Computed values

According to DFT-PBEsol, ordered AlP0.25As0.75 (space group R3m) (at p = 2 GPa) (remark: without LO-TO splitting) has a highest phonon wavenumber at q = 0 (without LO–TO splitting) of 444 cm-1. According to optPBE-vdW, Mg4BeCdTe6 (space group Cm) has an electron band mass of 0.16 m0. At the DFT (r2SCAN) level, InGaAl3N5 (space group R3m) (+3% (0001) biaxial strain) shows an atomic volume of 12.1 A^3/atom. According to hybrid DFT (HSE06), ScAl2N3 (space group I-4m2) (under uniaxial strain of +2% in the [001] direction, other dimensions fixed) has a calculated E_g of 3.59 eV.